* Ta3Ga2 (P4/mbm), electron transport: HSE06+SOC Seebeck coefficient at 300 K (doping 1e+18 per cm³) 8 μV/K, Seebeck coefficient at 300 K (doping 1e+19 per cm³) 8 μV/K, Seebeck coefficient at 300 K (doping 1e+20 per cm³) 8 μV/K, Seebeck coefficient at 300 K (doping 1e+21 per cm³) 9 μV/K
* Y3MnO6 (Cmc2_1), calculated at 300 K: r2SCAN+U median free path (heat carriers) 35 nm, median speed (heat carriers) 3.3 km/s, median lifetime (heat carriers) 9.9 ps
* α-UO2(OH)2, electron transport: HSE06+SOC (remark: The electrons are so heavy that they may hop rather than move in bands, which the calculation assumes) Seebeck coefficient at 600 K (doping 1e+18 per cm³) -790 μV/K, Seebeck coefficient at 600 K (doping 1e+19 per cm³) -591 μV/K, Seebeck coefficient at 600 K (doping 1e+20 per cm³) -393 μV/K, Seebeck coefficient at 600 K (doping 1e+21 per cm³) -196 μV/K
* Y2CoMnO6 (P2_1/c): r2SCAN+U and HSE06 electronic permittivity 5.41, ionic permittivity 12.1, refractive index 2.33, birefringence 0.061, reflectance below the gap 0.159, electronic polarisability 15.6 Å³ per formula unit